Computed values

According to transition-state theory on rev-vdW-DF2//r2SCAN+rVV10 (no better than guessing on published processes), the initial uptake of tricarbonyl(trimethylenemethane)ruthenium after the inhibitor 1,2,4-triazole (100 Pa; a full layer wherever it stays) on bare Ru(0001) vs. a-SiO2 (4.1 OH/nm²) (precursor at 10 Pa) (remark: this method missed its lab check on sticking probabilities; first steps on ideal surfaces, not a film's selectivity; one patch of a glass that a learned potential made; the reference surface relaxed to a lower form; the slab has a lower form; this approach missed its lab check on selectivity; uptake on Ru(0001) may be too high) has a log10 uptake rate on Ru(0001) minus log10 uptake rate on SiO2 at 150 °C of -2.1.

At the HSE06 on r2SCAN+rVV10 geometries level, an isolated slab with 6 metal-atom layers built from bulk ferroelectric Pca21 Hf0.5Zr0.5O2 in the (001) orientation (polar axis c, Hf and Zr in alternate planes, with 1 × (3 O replaced by 2 N) on each face per 26 Å² cell, faces named by its polarization as cut) (remark: not checked against measurements) shows an E_rel of the parent crystal (reference: bulk monoclinic P21/c) of 67.1 meV per cation.

At the transition-state theory on HSE06-D3(BJ)//r2SCAN+rVV10 level, the reaction MoOF4 → MoOF3* + F* on Cu2O(100) with 5.6 bridging OH per nm² (a model of copper's native oxide) (1.43 nm² cell, gas at 10 Pa) (remark: r2SCAN+rVV10 missed its lab check on sticking probabilities; a lower path may exist; an electron probably moves on adsorption; with estimated vibrations) shows a common logarithm of the forward reaction rate coefficient (per second, from the adsorbed state) at 250 °C of 2.9.

At the r2SCAN on r2SCAN+rVV10 geometries level, the reaction Hf-O + H2 → Hf-H + H-O of one molecule with one Hf-O bond in amorphous-phase HfO2 (at one 2 Å bond picked as typical, with the attacked Hf bonded to 5 O, and the leaving O to 4 Hf at angles of 102°, 108° and 123° to the bond) (remark: the same calculation in r2SCAN+rVV10 missed its lab check on reaction energies; a learned potential made the glass; other bonds change too; the search is unsure in glasses with a metal; the attacked bond doesn't fully break) shows a net reaction energy E_rxn (reference: molecule in vacuum and empty glass matrix, negative values favorable) of 1.66 eV.

According to PBE0-D3(BJ) on r2SCAN+rVV10 geometries, the reaction Si-CH3 + H2S → Si-SH + CH4 of one molecule with one Si-CH3 bond in amorphous hydrogenated silicon carbonitride (a-SiCN:H) containing 39 at.% hydrogen (Si36N22C28H54 model) (at one 1.88 Å bond picked for a low transition state, with the attacked Si bonded to 1 N and 3 C, and the leaving C to 3 H and 1 Si at angles of 106°, 112° and 116° to the bond) (remark: the same calculation in r2SCAN+rVV10 missed its lab check on reaction energies; the glass is a bond-switching model) has a final-state energy relative to the free reactant molecule and pristine glass (by-product in the gas phase, negative if exoergic) of -0.88 eV.

At the r2SCAN+rVV10 level, the band of the antisymmetric N-C stretch of CH3 bonded to N (mixed with the skeletal bend at Hf bonded to Ge and three N; rock of CH3 bonded to N; 3 modes per cell) at the reacting site after the step Ge-H* + Hf(NMe2)4 → Ge-Hf(NMe2)3* + HNMe2 on hydrogen-terminated germanium (100)-(2×1) with one hydrogen atom at each end of every dimer (1.3 nm² cell) (remark: the product may have lower forms) shows an intensity-weighted centroid of the harmonic frequencies of 1183 1/cm.

At the HSE06 + transition-state theory with a kT/h prefactor level, a Si dangling bond (backed by two O and one Si) near the interface of SiO2 on Si(001) (model 2) (0.9 Å into the amorphous SiO2 from interface 1, total charge 0, reaction: Si-H + H′2 → Si-H′ + HH′) (remark: one path at one site in one model; this method missed its lab check) shows a common logarithm of the forward rate coefficient in s⁻¹, with zero-point correction, at 125 °C of -16.3, a common logarithm of the forward rate coefficient in s⁻¹, with zero-point correction, at 400 °C of -4.1, a log10 of the ZPE-corrected reverse rate constant in s⁻¹ at 125 °C of -18.0 and a log10 of the ZPE-corrected reverse rate constant in s⁻¹ at 400 °C of -5.2.

According to PBE0-D3(BJ) on r2SCAN+rVV10 geometries, the reaction Si-O + HBr → Si-Br + H-O of one molecule with one Si-O bond in organosilicate glass (SiCOH) in porous form (methyl:Si = 2:3, cell formula Si27C18O45H54) (at one 1.63 Å bond picked for a low product, with the attacked Si bonded to 3 O and 1 C, and the leaving O to 2 Si at an angle of 151° to the bond) (remark: the same calculation in r2SCAN+rVV10 missed its lab check on reaction energies; the glass is a bond-switching model) has a net reaction energy E_rxn (reference: molecule in vacuum and empty glass matrix, negative values favorable) of -0.26 eV.

According to DLPNO-CCSD(T)/CBS//B3LYP-D4 plus ωB97M-V/SMD solvation, the aqueous reaction of water with the SiCN model cluster Si(CH3)(OH)2-NHSiH3 that breaks the Si–N bond (3 further explicit waters, in pure water, associative path) (remark: this method missed its lab check; ωB97M-V's Si-N barriers are far below those from measured etch rates) has an effective activation Gibbs energy at 25 °C (maximum rise above the lowest preceding minimum, reactants included) of 109.1 kJ mol⁻¹ and a base-10 logarithm of the per-bond Eyring rate (s⁻¹) in neat water at 25 °C of -6.3.

According to PBEsol ΔSCF on r2SCAN+rVV10 geometries, a Cl atom (in Cl2HMoO2; bonded to Mo; one of 2 alike) of reacted MoO2Cl2 (split into Cl2MoO (on H and Si) and O (on Si)) on Si(111) slab with every first-layer Si singly terminated by H (coverage 0.87 per nm²) (remark: not checked against measurements; other products may be lower) has a Cl 2p3/2 binding energy minus that of Cl bonded to Mo in gaseous MoO2Cl2 of -4.22 eV.

At the r2SCAN + transition-state theory with a kT/h prefactor level, the Si_3≡Si• defect near the interface of SiO2 on Si-strained Si0.75Ge0.25(001) (0.8 Å into the Si0.75Ge0.25 from interface 2, total charge 0, reaction: Si-H + H2O → Si-OH + H2) (remark: one path at one site in one model; not checked against measurements) shows a common logarithm of the forward rate coefficient in s⁻¹, with zero-point correction, at 125 °C of -0.7, a common logarithm of the forward rate coefficient in s⁻¹, with zero-point correction, at 400 °C of 5.1, a log10 of the ZPE-corrected reverse rate constant in s⁻¹ at 125 °C of -4.6 and a log10 of the ZPE-corrected reverse rate constant in s⁻¹ at 400 °C of 2.8.

At the rev-vdW-DF2 level, an interstitial N atom beneath the Al(111) surface (2.0 N atoms/nm², most stable site up to 2.15 Å deep) shows a greatest distance moved by a host atom of 0.25 Å and a lattice distortion energy of the host of 0.24 eV.